compound, system, method, remark, thermochemical threshold energy at 0 K [eV]
ion-pair production in the gas phase (e + SbBr2 → SbBr⁺ + Br⁻ + e), -, ωB97M-V//ωB97X-D3(BJ), not checked against measurements, 7.57
gas-phase dissociative ionization e⁻ + LaMe3 → LaMe2 + CH3⁺ + 2 e⁻, -, r2SCAN-D4//ωB97X-D3(BJ), not checked against measurements, 12.65
gas-phase dissociative ionization e⁻ + MoMeCl3 → MoMeCl2⁺ + Cl + 2 e⁻, -, r2SCAN-D4//ωB97X-D3(BJ), not checked against measurements, 12.16
gas-phase ion-pair formation e⁻ + ZrCp(NH2)2 → ZrCp(NH2)⁺ + NH2⁻ + e⁻, -, PBE0-D3(BJ)//ωB97X-D3(BJ), not checked against measurements, 9.37
the gas-phase dissociative electron attachment e⁻ + PtBr2(CO)2 → PtBr2(CO)⁻ + CO, -, PBE0-D3(BJ)//ωB97X-D3(BJ), not checked against measurements, -1.33
the gas-phase dissociative electron attachment e⁻ + CH2FCF3 → CF3CHF + H⁻, "parent molecule: 1,1,1,2-tetrafluoroethane", r2SCAN-D4//ωB97X-D3(BJ), not checked against measurements, 3.39
gas-phase dissociative electron attachment e⁻ + C7F8 → C7F7⁻ (SMILES F[C](F)c1c(F)c(F)c(F)c(F)c1F) + F, parent molecule: octafluorotoluene, PBE0-D3(BJ)//ωB97X-D3(BJ), not checked against measurements, 3.29
gas-phase dissociative ionization e⁻ + Zr(NHMe)(OMe)3 → Zr(OMe)3⁺ + NHMe + 2 e⁻, -, r2SCAN-D4//ωB97X-D3(BJ), not checked against measurements, 9.50
gas-phase dissociative electron attachment e⁻ + MgCp(NCO) → Mg(NCO)⁻ + Cp, -, B2GP-PLYP-D3(BJ)//ωB97X-D3(BJ), not checked against measurements, 2.06
gas-phase dissociative electron attachment e⁻ + Co(MeCp) → Co⁻ + MeCp, -, PBE0-D3(BJ)//ωB97X-D3(BJ), not checked against measurements, 1.80
the gas-phase dissociative ionization e⁻ + Zr(SiH3)Cl3 → ZrCl3⁺ + SiH3 + 2 e⁻, -, ωB97M-V//ωB97X-D3(BJ), not checked against measurements, 10.22
the gas-phase dissociative electron attachment e⁻ + SnMe2(OMe) → SnMe(OMe)⁻ + CH3, -, B2GP-PLYP-D3(BJ)//ωB97X-D3(BJ), not checked against measurements, 0.52
the gas-phase dissociative ionization e⁻ + YH(vinyl)2 → YH(vinyl)⁺ + C2H3 + 2 e⁻, -, PBE0-D3(BJ)//ωB97X-D3(BJ), not checked against measurements, 9.09
gas-phase ion-pair formation e⁻ + SnCl3(OiPr) → SnCl2(OiPr)⁺ + Cl⁻ + e⁻, -, ωB97M-V//ωB97X-D3(BJ), not checked against measurements, 8.11
electron-impact dissociative attachment of NbOF gas forming NbF and O⁻, -, B2GP-PLYP-D3(BJ)//ωB97X-D3(BJ), not checked against measurements, 6.32
"dissociative electron ionisation of an isolated RhF5 molecule giving neutral RhF4, F⁺ and 2 outgoing electrons", -, CCSD(T)//ωB97X-D3(BJ), not checked against measurements, 18.75
gas-phase dissociative electron attachment e⁻ + SnH2(PMe3) → SnH(PMe3)⁻ + H, -, B2GP-PLYP-D3(BJ)//ωB97X-D3(BJ), not checked against measurements; a ground state's spin is unsure, 2.20
gas-phase dissociative ionization e⁻ + Ta(SiMe3)F4 → TaF4 + SiMe3⁺ + 2 e⁻, -, PBE0-D3(BJ)//ωB97X-D3(BJ), not checked against measurements, 8.70
gas-phase dissociative electron attachment e⁻ + SiMe2(iBu) → SiMe2 + iBu⁻, -, PBE0-D3(BJ)//ωB97X-D3(BJ), not checked against measurements, 2.76
gas-phase dissociative ionization e⁻ + SnCl2(OMe2) → SnCl(OMe2) + Cl⁺ + 2 e⁻, -, PBE0-D3(BJ)//ωB97X-D3(BJ), not checked against measurements, 17.06
gas-phase dissociative electron attachment e⁻ + Zr(vinyl)4 → Zr(vinyl)3 + C2H3⁻, -, ωB97M-V//ωB97X-D3(BJ), not checked against measurements, 2.54
the gas-phase dissociative ionization e⁻ + Ir(acac)(CO) → Ir(acac) + CO⁺ + 2 e⁻, acac: acetylacetonato, ωB97M-V//ωB97X-D3(BJ), not checked against measurements, 17.11
the gas-phase ion-pair formation e⁻ + SiH3(CF3) → SiH2(CF3)⁺ (rearranged) + H⁻ + e⁻, -, r2SCAN-D4//ωB97X-D3(BJ), not checked against measurements, 9.92
gas-phase dissociative ionization e⁻ + Hdmamp → dmamp⁺ (rearranged) + H + 2 e⁻, "parent molecule: 1-dimethylamino-2-methyl-2-propanol, dmamp: 1-dimethylamino-2-methyl-2-propoxyl radical", B2GP-PLYP-D3(BJ)//ωB97X-D3(BJ), this method's mean absolute error is over its lab check's limit, 9.00
gas-phase dissociative electron attachment e⁻ + CoMe(CO)4 → Co(CO)4⁻ + CH3, -, PBE0-D3(BJ)//ωB97X-D3(BJ), not checked against measurements; the double hybrid and the other functionals disagree, -0.98
the gas-phase dissociative electron attachment e⁻ + SiMe2(OMe)2 → SiMe(OMe)2 + CH3⁻, -, CCSD(T)//ωB97X-D3(BJ), not checked against measurements, 4.03
"the gas-phase dissociative electron attachment e⁻ + Mo(C4H6)(CO)3 → Mo(CO)3⁻ + 1,3-C4H6", ligand: butadiene, r2SCAN-D4//ωB97X-D3(BJ), not checked against measurements, 0.98
reaction W(OH)(g) + e⁻ → W⁺(g) + OH⁻(g) + e⁻, -, B2GP-PLYP-D3(BJ)//ωB97X-D3(BJ), not checked against measurements; a ground state's spin is unsure, 10.42
electron-impact dissociative attachment of IrOBr gas forming IrO and Br⁻, -, PBE0-D3(BJ)//ωB97X-D3(BJ), not checked against measurements; a ground state's spin is unsure, 0.16
the gas-phase dissociative electron attachment e⁻ + In(OH) → In⁻ + OH, -, r2SCAN-D4//ωB97X-D3(BJ), not checked against measurements; an atom's spin-orbit lowering may be too small, 3.51
"dissociative electron ionisation of an isolated RuF2(CO)4 molecule giving neutral RuF(CO)4, F⁺ and 2 outgoing electrons", -, r2SCAN-D4//ωB97X-D3(BJ), not checked against measurements, 21.47
the gas-phase dissociative electron attachment e⁻ + Sn(OtBu) → Sn⁻ + OtBu, -, CCSD(T)//ωB97X-D3(BJ), not checked against measurements, 2.07